Computed values

When MnAu (space group Pm-3m) is calculated with DFT (LDA) (remark: not the ground state), the B0 is 155 GPa.
We ran GW (G0W0@PBEsol) on KLaTi2O6 (space group P4/mmm) and found that its calculated minimum direct band gap is 3.651 eV.
We ran DFT-PBE on bismuth oxyselenide (space group I4/mmm) and found that its B0 is 75 GPa.
We ran DFT-PBEsol on LiBSiSe4 (space group I-4) and found that its cell volume per atom is 21.4 Å^3/atom.